First-principles data

YAg₆Zn₆ (Immm, #71) / r2SCAN / net spin moment 0.00 μB per atom
Cu₂₄P₇NSe₁₆S₁₆ (Cm, #8) / HSEsol / net spin moment 0.00 μB per atom
ZrAgZn (P6₃/mmc, #194) / r2SCAN / net spin moment 0.00 μB per atom
MgNi₃P₂ (C2/m, #12) / r2SCAN / net spin moment 0.00 μB per atom
Bi₈ScIr₇O₃₂ (P1, #1) / r2SCANh (remark: the magnetic order is undecided) / net spin moment 0.05 μB per atom
Sc₈RuCu₂ (C2/m, #12) / r2SCAN / net spin moment 0.00 μB per atom
MgBe2As2 (P-3m1) / r2SCAN+rVV10 / net spin moment 0.00 μB per atom
SrZr₂Rh₃ (P4/mmm, #123) / r2SCAN / net spin moment 0.00 μB per atom